First-principles data

a Si dangling bond back-bonded to two C and one O near the SiO₂/3C-SiC(001) interface (0.8 Å into the 3C-SiC from interface 1, total charge 0, reaction: Si• + HF → Si-F + H) was studied in HSE06 (remark: one path at one site in one model; the released atom ends up bonded, not free; not checked against measurements), where its initial-state energy relative to the isolated neutral dangling bond and gas-phase HF equals -0.15 eV and its energy of the transition state with respect to the neutral dangling bond plus free HF equals 1.42 eV.